First-principles data

| compound | symmetry | case | method | remark | result |
|---|---|---|---|---|---|
| SnSi₅C₂ | #25 | +3.6% shear, axes [010] and [100] | PET-OMAD-S (machine-learned potential) | - | strain energy 4.412 meV per atom; shear stress component 2.607 GPa |
| Pd3Ni3Ag2AuSn6 | R3 | -2% biaxial strain in the (10-10) plane | PET-OMAD-S (machine-learned potential) | - | strain energy 8.911 meV per atom; mean biaxial stress (tension positive) -4.183 GPa |
| BaSr₃O₈ | #25 | +2.25% shear, axes [001] and [100] | PET-MAD-S 1.6 (machine-learned potential) | doubtful: it relaxed to a cell whose proportions differ from the given one's by over 8% | strain energy 1.171 meV per atom; shear stress component 0.914 GPa |
| W₂Co₂NiRh | #5 | biaxially strained by +1.6% in the (001) plane | PET-OMAD-S (machine-learned potential) | - | strain energy 9.880 meV per atom; mean biaxial stress (tension positive) 7.668 GPa |